Simulation summary

- Sn₃Sr₉O₂ in P3̄m1, Sb_Sn defect (site 2 of 2), 1 out of 6: r2SCAN+SOC substitution energy E_sub -0.38 eV
- BiIn₂LaSe₄ in P2/m, S_Se defect (next to 2 Bi, 3 In and 1 La), 1 out of 16: optB88-vdW (remark: doubtful: it includes the strain energy of another functional's geometry) substitution energy E_sub -0.12 eV
- AlB2-type ytterbium diboride, Ga_B defect, 1 out of 36: PBEsol substitution energy E_sub 1.20 eV
- Zn₃Ca₅ in Fmmm, Ni_Zn defect (8-fold site), 1 out of 12: LDA (remark: doubtful: it includes the strain energy of another functional's geometry) substitution energy E_sub 0.82 eV
- BiAu₅S₄ in P1̄, P_S defect (2-fold site), 1 out of 12: r2SCAN+D3(BJ) substitution energy E_sub 0.84 eV
- Ta3Ir in Pm-3n, Pt substituting for Ir, 1 in 8: PET-OMat-S (machine-learned potential) substitution energy E_sub 0.15 eV
- PtB (platinum monoboride) in R3̄m, Pd_Pt defect, 1 out of 14: r2SCAN+rVV10 substitution energy E_sub 0.24 eV
- Ir₃RuSi₂ in Pmc2₁, Au_Ir defect (next to 6 Ir, 2 Ru and 5 Si), 1 out of 12: PBEsol substitution energy E_sub 1.19 eV
- GaPd₄La in Cmmm, In_Ga defect, 1 out of 6: SevenNet-0 (machine-learned potential) substitution energy E_sub 0.60 eV
- Ga₃PAsSb in P4̄m2, Se_As defect, 1 out of 4: r²SCAN (remark: doubtful) substitution energy E_sub 0.52 eV
- SrBi2O6 in P-31m, Co substituting for Bi, 1 in 6: r²SCAN substitution energy E_sub 0.98 eV
- Ag2GeS3 in Cmc21, Br substituting for S (next to 1 Ge), 1 in 24: r²SCAN (remark: doubtful: a missing or small moment may come from starting with too little spin, or none) substitution energy E_sub 0.47 eV
- CsCl-type InPd, Pt_Pd defect, 1 out of 16: PBEsol substitution energy E_sub 0.22 eV
- ordered Ta₂.₅Nb₀.₅Rh in P4̄m2, Ti_Nb defect, 1 out of 4: PET-OMat-S (machine-learned potential) substitution energy E_sub -0.22 eV
- AuPSe₄ in P1̄, As_P defect, 1 out of 6: r2SCAN+rVV10+SOC (remark: doubtful: it includes the strain energy of another functional's geometry) substitution energy E_sub 0.58 eV
- L10 manganese aluminum, Ir_Mn defect, 1 out of 16: PBEsol substitution energy E_sub -1.04 eV